With r2SCAN, we obtain for PtCu2Be9 in P-4m2, tetragonal a net magnetization of 0.00 μB/atom. Calculations on RhCuAl2 in Fm-3m, cubic with r2SCAN+rVV10 yield a net magnetization of 0.00 μB/atom. With r2SCAN, we obtain for GeSi64 in P-43m, cubic a net magnetization of 0.00 μB/atom. With HSEsol, we obtain for Na2GaAlSe4 in I-42m a net magnetization of 0.00 μB/atom. With r2SCAN, we obtain for Zn3W3O8 in R-3m, rhombohedral a net magnetization of 0.00 μB/atom. Calculations on CdGa7Al7PbAs16 in C2, monoclinic with HSE06 yield a net magnetization of 0.00 μB/atom. With r2SCAN+rVV10, we obtain for Ta2CS2 in P63mc, hexagonal a net magnetization of 0.00 μB/atom. Calculations on Si2C in I-42d, tetragonal with r2SCAN yield a net magnetization of 0.00 μB/atom. With r2SCAN, we obtain for Zr3Os3GeP2 in P-62m, hexagonal a net magnetization of 0.00 μB/atom. With r2SCAN+rVV10, we obtain for MoCuIn26P26 in R3m, rhombohedral a net magnetization of 0.00 μB/atom. With r2SCAN, we obtain for Cu18Au6TlTe in Cmcm a net magnetization of 0.00 μB/atom. With PBEsol, we obtain for CsBa2La11Cu20Au4 in R-3m a net magnetization of 0.00 μB/atom. Calculations on K6LiAl3Ge2O12 in P1 with r2SCAN yield a net magnetization of 0.00 μB/atom. With r2SCAN+rVV10, we obtain for Sr3Sc4Zn10 in P-6m2, hexagonal (remark: the magnetic order is undecided) a net magnetization of 0.04 μB/atom. With r2SCAN, we obtain for YNi4Sn in F-43m, cubic a net magnetization of 0.00 μB/atom. With HSEsol, we obtain for Mg3CdTe4 in P-4m2, tetragonal a net magnetization of 0.00 μB/atom.